[DFT-r2SCAN] Y2SnSbTe2 (space group No. 115): mass per unit volume = 6.60 g/cc, energy relative to the most stable decomposition products = 61 meV per atom, cohesive energy = 4.30 eV/atom, density of states at the Fermi energy = 0.33 per eV per atom
[DFT-PBE] Rh2AlSi (space group Fm-3m): mass per unit volume = 8.14 g/cc, energy relative to the most stable decomposition products = 155 meV per atom, cohesive energy = 5.65 eV/atom, density of states at the Fermi energy = 1.13 per eV per atom
[r²SCAN+rVV10] Li2ZnCl4 (space group No. 31): mass per unit volume = 2.35 g/cc, cohesive energy = 3.26 eV/atom
[DFT-r2SCAN] Pd2GaAl (space group P4/mmm): mass per unit volume = 8.96 g/cc, cohesive energy = 4.38 eV/atom, density of states at the Fermi energy = 0.322 per eV per atom
[r²SCAN+rVV10] La2Bi (space group No. 139): mass per unit volume = 7.98 g/cc, energy relative to the most stable decomposition products = -30 meV per atom, cohesive energy = 4.60 eV/atom, density of states at the Fermi energy = 0.85 per eV per atom
[r²SCAN+rVV10] ScIrTe (space group F-43m): mass per unit volume = 9.78 g/cc, energy relative to the most stable decomposition products = 78 meV per atom, cohesive energy = 5.78 eV/atom
[r²SCAN+rVV10] Ba2P2Se6 (space group No. 14): mass per unit volume = 4.70 g/cc, energy relative to the most stable decomposition products = -72 meV per atom, cohesive energy = 3.99 eV/atom
[DFT-r2SCAN] Na3VO4 (space group No. 31): mass per unit volume = 2.60 g/cc, energy relative to the most stable decomposition products = -101 meV per atom, cohesive energy = 4.75 eV/atom; vs experiment: Na3VO4 (cubic): density 2.722 g/cm³
[DFT-PBE] TiCrRh2 (space group Fm-3m): mass per unit volume = 8.72 g/cc, energy relative to the most stable decomposition products = 170 meV per atom, cohesive energy = 5.59 eV/atom, density of states at the Fermi energy = 0.82 per eV per atom
[DFT-r2SCAN] TiCuAuZn (space group No. 216): mass per unit volume = 10.54 g/cc, energy relative to the most stable decomposition products = 27 meV per atom, cohesive energy = 3.65 eV/atom, density of states at the Fermi energy = 0.43 per eV per atom
[DFT-PBE] NaPt2Zn3 (space group P6/mmm): mass per unit volume = 9.47 g/cc, energy relative to the most stable decomposition products = -4 meV per atom, cohesive energy = 3.00 eV/atom, density of states at the Fermi energy = 0.22 per eV per atom
[DFT-r2SCAN] AlRhO3 (space group No. 148): mass per unit volume = 6.14 g/cc, energy relative to the most stable decomposition products = 85 meV per atom, cohesive energy = 5.53 eV/atom